crystal, space group, case, method, volume [Å³ per atom]
ScTiC2, R-3m, -2% uniaxial strain along [0001], SevenNet-l3i5 (machine-learned potential), 11.2
ordered In0.5Al0.5As0.5Sb0.5, P3m1, -, r2SCAN meta-GGA, 28.8